Simulation summary

Formula & Case & Functional & Remark & Energy of adsorption before reaction (negative = favourable) [eV] \\
\hline
silicon (100) surface in the 2×1 reconstruction with one fluorine atom at each end of every dimer & etch step (*Si)2(*SiF)SiF + H2O(g) → (*Si)2SiF(OH) + *SiHF (H2O breaking the Si-Si dimer bond), 1.18 nm² supercell & rev-vdW-DF2//r2SCAN+rVV10 & not checked against measurements & -0.55 \\